DFT results

Crystal  Space group  System  Theory  Remark  Result
amorphous In-Ga-Zn oxide (In:Ga:Zn = 2:1:1)  -  O atom (bonded to 3 In and 1 Ga; to 2 In and 1 Ga without the defect; 2.56 Å from the defect) at an O vacancy (charge +2; the missing O was bonded to 1 In and 2 Ga; nearest metals In at 2.0 Å, Ga at 2.6 Å, Ga at 2.7 Å, Zn at 3.1 Å and Zn at 3.3 Å)  LAK on r2SCAN geometries  such values missed their lab check; a learned potential made the glass  ¹⁷O quadrupolar coupling constant C_Q 2.73 MHz
non-crystalline Ga2O3  -  O atom (neighbours Ga at 1.86 Å (which has 5 O), Ga at 1.89 Å (4 O), Ga at 1.91 Å (5 O); 2.31 Å from the defect) at an O vacancy (charge +2; the missing O was bonded to 4 Ga; nearest metals Ga at 1.9 Å, Ga at 2.1 Å, Ga at 2.4 Å, Ga at 2.6 Å and Ga at 3.1 Å)  DFT (r2SCAN)  such values missed their lab check; a learned potential made the glass  ¹⁷O quadrupolar coupling constant C_Q 5.50 MHz; asymmetry ηQ of the quadrupole coupling tensor 0.08
short-circuited Au(111)/wurtzite ZnO(0001)/Au(111) capacitor  -  8-cation-layer monodomain film, abrupt interfaces, face-centered cubic gold strained to match, polarization pointing from the first layer to the last  r2SCAN+rVV10  not checked against measurements; an electrode reconstructed  mean QTAIM charge of the cations in cation plane 7 1.27 e; mean QTAIM charge of the cations in cation plane 8 1.16 e
C/Ir(111)  -  1.7 × 10¹⁴ C atoms/cm², lowest-energy position  rev-vdW-DF2  -  frequency ν of the softest of the three localized C modes with the host held fixed 535 1/cm; wavenumber ν̃ of the second highest of three localised carbon vibrations in a static lattice 539 1/cm; C local vibrational mode (LVM) frequency, highest of three, host frozen 592 1/cm
MoP  No. 187  shear displacement of 1/3[11-20] across the (0001) slip plane  RPBE on r2SCAN geometries  not checked against measurements  γ_usf with in-plane atomic positions held fixed and relaxation along the plane normal 2266 mJ/m²
Al  No. 225  Mn on one Al site paired with F displaced from the center of a second, vacant Al site, 108-site supercell, pair separation 3.41 Å, lattice-site separation 3.99 Å, 2 common host neighbors, F coordinated by 3 Al  DFT (r2SCAN)  this method missed its lab check on indium's pairs in Cu and Ag; may include binding to the vacancy beside F; may not be converged with the k-mesh  binding energy (positive for attraction) 0.062 eV
a-HfO2 with a surface OH coverage of 6.7 per nm²  -  reaction O-H* + Hf(OtBu)4 → O-Hf(OtBu)3* + tBuOH (Hf(OtBu)4 = tetrakis(tert-butoxo)hafnium) at a full inhibitor layer of aniline (bound by aniline + OH* → C6H6N* + H2O; 4.2 per nm²), 1.19 nm² supercell, gas pressure 10 Pa  transition-state theory on rev-vdW-DF2//r2SCAN+rVV10  not checked against measurements; a surface atom is drawn up, over an unknown barrier; an unconfirmed saddle; one patch of a glass that a learned potential made; with estimated vibrations  log kb (base 10, backward reaction, s⁻¹) at 250 °C 10.5; log10 of the reactive sticking probability at 250 °C -27.3
SiI3N(CH3)2_ads → SiI2N(CH3)2_ads + I_ads on silicon-terminated tetragonal MoSi2(112)  -  -  RPBE//rev-vdW-DF2  not checked against measurements  reaction energy E_rxn, non-interacting separate adsorbates -1.60 eV
diamond cubic Si  Fd-3m  interstitial Ir, net spin 1 μB at charge 0 and 0 μB at charge -1  HISS + one-dimensional multiphonon theory with HSE06 coupling  such values missed their lab check badly, and real capture can be far faster  electron capture cross section by direct multiphonon emission at 300 K for the defect in charge state 0 1.9e-18 cm²
the transition state of the gas-phase protolysis IrF6 + N2H4 → Ir(NH2NH)F5 + HF  -  doublet path, step 1 of 2  ωB97X-D3(BJ)  spin-contaminated  r_H–F (bond formed during the reaction) 0.99 Å; MBO of the H–F bond that forms in the reaction 0.78
GaN  -  point defect As(Ga), charge +1, spin 1/2, about C3v symmetry, nucleus: Ga with 4 N at 1.93 to 2.01 Å, 3.86 Å from the atom with the most spin, mean of 6 alike  DD-PBE0 on HSE06 geometries  this charge is never the stable one  nuclear quadrupole coupling constant (NQCC) of gallium-69 18.2 MHz; integrated spin magnetization in the atom's Voronoi volume 0.001 electrons
amorphous InGaZnO4 surface at a coverage of 6.9 OH per nm²  -  N atom (bonded to 2 C and Si, and to Zn of the surface) of intact adsorbed SiMe2(NMe2)2, coverage = 0.86/nm2  PBEsol ΔSCF on r2SCAN+rVV10 geometries  not checked against measurements; one small patch, and a learned potential made the glass; the surface is metastable, as it has a lower form; a bond of the surface opens  ΔBE(N 1s) relative to N bonded to 2 C and 1 Si in Me2Si(NMe2)2(g) 0.30 eV
N_O in amorphous In-Zn oxide (In:Zn = 1:2)  -  n-type limit (EF at the CBM), chemical potentials set by ½N2 and ½O2, original first shell of the O site: Zn at 1.96 Å, In at 2.22, 2.23 and 2.26 Å  DFT (r2SCAN)  a learned potential made the glass; not checked against measurements, and a related check on crystals missed; one site in one model  formation energy at charge +1 5.55 eV; formation energy at charge -1 4.20 eV
bond-breaking step that turns adsorbed Al(CH3)Br into adsorbed Al(CH3) plus bromine adatom on Al/Sc-terminated Al3Sc(111)  -  -  RPBE//rev-vdW-DF2  -  forward activation barrier from the adsorbed reactant 0.19 eV
adsorbate-free Mo(110) paired with AlN(0001) bearing one NH2 or NH3 on each surface Al atom in a 3:1 ratio  -  initial uptake of MoO2Cl2 after the inhibitor aniline (100 Pa; a layer with a one-molecule gap in each cell wherever it stays), precursor partial pressure 10 Pa  transition-state theory on optB88-vdW//r2SCAN+rVV10 (no better than guessing on published processes)  r2SCAN+rVV10 missed its lab check on sticking probabilities; first steps on ideal surfaces, not a film's selectivity; the limits are for a further step that takes 1 s or no time; this approach missed its lab check on selectivity; uptake on AlN is rough; uptake on Mo(110) may be too high  lower bound on log10(r_uptake on Mo(110) / r_uptake on AlN) at 250 °C 3.0; lower bound on log10(r_uptake on Mo(110) / r_uptake on AlN) at 400 °C 3.7; lower bound on log10(r_uptake on Mo(110) / r_uptake on AlN) at 550 °C 4.0; upper estimate of log10 of the uptake rate on Mo(110) relative to AlN at 250 °C 6.0; upper estimate of log10 of the uptake rate on Mo(110) relative to AlN at 400 °C 5.9; upper estimate of log10 of the uptake rate on Mo(110) relative to AlN at 550 °C 5.9
a-Al2O3 with a surface OH coverage of 7.2 per nm²  -  reaction [C5H7O2]* + Mo(cht)(CO)3 → [C5H7O2]Mo(cht)(CO)2* + CO (Mo(cht)(CO)3 = tricarbonyl(cycloheptatriene)molybdenum) at a full inhibitor layer of acetylacetone (enol) (bound by Hacac + OH* → C5H7O2* + H2O; 3.6 per nm²), 1.11 nm² surface unit cell  HSE06-D3(BJ)//r2SCAN+rVV10  not checked against measurements; one patch of a glass that a learned potential made; the separated products may be too high; the slab has a lower form  ΔE_rxn (separated reactants → separated products) 1.48 eV
amorphous SiOₓ with x = 1.75 (modelled as Si40O70)  -  reaction Si-Si + H2O → Si-OH + H-Si of one molecule with one Si-Si bond, at one 2.29 Å bond picked for a low transition state and as typical, with the attacked Si bonded to 3 O and 1 Si, and the leaving Si to 3 O and 1 Si at angles of 100°, 109° and 120° to the bond  r2SCAN on r2SCAN+rVV10 geometries  barely checked against measurements; the glass is a bond-switching model; other bonds change too; probably about 0.2 eV too low, to judge by coupled cluster on molecules  saddle-point energy (isolated molecule + pristine glass taken as zero) 1.87 eV; Ea (from the molecule's lowest state next to the bond) 1.46 eV
N occupying the oxygen site in amorphous 10:1:1 In-Ga-Zn oxide  -  O site, host d(O–In) = 2.15, 2.15, 2.21, 2.21 Å, EF = E_CBM, μ = ½E(N2) and ½E(O2)  DD-PBE0  a learned potential made the glass; not checked against measurements, and a related check on crystals missed; a single hole may be bound too weakly; one site in one model  formation energy at charge 0 4.98 eV
the reaction CH2CHC(O)CHCHCHC* → CH2CHC(O)CHCCHC* + H* on Rh(111)  -  -  optB88-vdW//rev-vdW-DF2  not checked against measurements  reaction energy E_rxn, non-interacting separate adsorbates 0.16 eV
Al at the (10-13)[1-210] symmetric tilt grain boundary in hcp Ru  -  one solute atom per 0.67 nm²  RPBE  the same calculation in r2SCAN missed its lab check  E_seg,min (from a bulk Ru substitutional site, negative if bound) -0.49 eV
gaseous CHCl=CHCl⁺  -  doublet, cation of: (Z)-1,2-dichloroethylene  ωB97X-D3(BJ)  the ion is twisted about the double bond  ZPE correction 0.934 eV; ω_min (harmonic) 166 1/cm; largest harmonic wavenumber 3212 1/cm
the gas-phase protolysis SiH3N(CH3)2 + HCOOH → SiH2(N(CH3)2)(OCHO) + H2  -  -  transition-state theory with Eckart tunneling on r2SCAN-D4//ωB97X-D3(BJ)  the same calculation in ωB97M-V missed its lab check on rates  base-10 logarithm of the limiting high-pressure rate constant k∞ in cm³ molecule⁻¹ s⁻¹ at 100 °C -24.0; base-10 logarithm of the limiting high-pressure rate constant k∞ in cm³ molecule⁻¹ s⁻¹ at 200 °C -22.1; base-10 logarithm of the limiting high-pressure rate constant k∞ in cm³ molecule⁻¹ s⁻¹ at 300 °C -20.9; base-10 logarithm of the limiting high-pressure rate constant k∞ in cm³ molecule⁻¹ s⁻¹ at 400 °C -20.0
the aqueous cleavage of the Ge-Ge bond of GeF3-GeH3 (a cluster model of germanium) by OH⁻  -  3 further explicit waters, etchant at 1 mol/L, associative path  ωB97M-V/C-PCM//B3LYP-D4  this method missed its lab check; the change with temperature is unreliable; ωB97M-V's barriers for Ge and SiGe are far above those from measured etch rates  log10 of the per-bond transition state theory rate in s⁻¹ at 80 °C in 1 M etchant -6.3
θ-CuAl2 (101)[010] STGB containing Zn substituted for Al  -  number of solute atoms per unit GB area = 1.08 nm⁻²  DFT (r2SCAN)  a lower structure of the clean boundary exists  shortest Zn–Cu interatomic distance 2.42 Å; shortest Zn–Al interatomic distance 2.61 Å; Zn solute Bader net charge -0.36 e; solute-induced expansion normal to the boundary (relative to the clean boundary) -0.02 Å
nonpolar orthorhombic Pbcn HfO2 co-doped with 6.25 cat.% Gd and 3.12 cat.% Ce and charge-compensated by vacancies on 1.56% of the oxygen sites  -  fully relaxed, single Hf29Gd2CeO63 SQS  r2SCAN+rVV10  not checked against measurements  smallest pseudocubic lattice constant 4.990 Å; intermediate pseudocubic lattice parameter 5.212 Å; maximum pseudocubic lattice parameter 5.639 Å
reaction CH2(g) → CH(g) + H(g)  -  -  B2GP-PLYP-D3(BJ)//ωB97X-D3(BJ)  not checked against measurements  dissociation energy at 0 K 4.32 eV
α-PbO2-type TiO2 with 2 Lu for Ti and 1 O vacancy in 8 formula units  -  lowest arrangement found, stress-free  HSE06 on r2SCAN+rVV10 geometries  the same calculation in r2SCAN+rVV10 missed its lab check; the α-PbO2-type cell is probably only metastable; the α-PbO2-type cell is partly reconstructed; these methods wrongly put other TiO2 phases below rutile; the α-PbO2-type cell's phonons weren't tested  ΔE vs. rutile -17.3 meV per formula unit
gaseous BiF  -  name: bismuth monofluoride  binary-encounter-Bethe (BEB) theory on Hartree-Fock orbitals with an ωB97M-V threshold  not checked against measurements  electron-impact total ionization cross section (TICS) at 10 eV 0.529 Å²; electron-impact total ionization cross section (TICS) at 12 eV 1.14 Å²; electron-impact total ionization cross section (TICS) at 15 eV 1.86 Å²; electron-impact total ionization cross section (TICS) at 20 eV 3.01 Å²; electron-impact total ionization cross section (TICS) at 30 eV 4.49 Å²; electron-impact total ionization cross section (TICS) at 50 eV 5.44 Å²
perovskite-type SrTiO3 in which lanthanum replaces 1 of the strontium atoms and gallium replaces 1 of the titanium atoms in 8 formula units  -  one SQS realization, zero-stress geometry, s.g. P1, a ≤ b ≤ c in pseudocubic notation  DFT-PBEsol  not checked against measurements; functionals disagree on how polar it is; omits the quantum motion that keeps real SrTiO3 non-polar; includes local shifts around the defects  average polar displacement of Ti along a 0.007 Å; avg. Ti polar shift ∥ b 0.026 Å; mean polar off-centring of titanium along the c axis 0.018 Å
gas-phase dissociation GaMe2(OSiMe3) → GaMe2 + OSiMe3  -  -  r2SCAN-D4//ωB97X-D3(BJ)  not checked against measurements  dissociation energy at 0 K 4.64 eV
gas-phase DI channel e⁻ + SbOF3 → 2e⁻ + SbOF2⁺ + F  -  -  B2GP-PLYP-D3(BJ)//ωB97X-D3(BJ)  not checked against measurements; a ground state's spin is unsure  thermodynamic threshold (T = 0 K) 14.82 eV
SiC  No. 216  Li in an interstitial site at the intrinsic (111) stacking fault, charge state +1  r2SCAN (VASP)  -  Bader charge of Li at the lowest-energy site in the fault 0.8 e; d_min(Li–C) at the minimum-energy site in the fault 1.946 Å; Q_Bader(Li), far from the fault 0.8 e; shortest Li–C bond length far from the fault 1.891 Å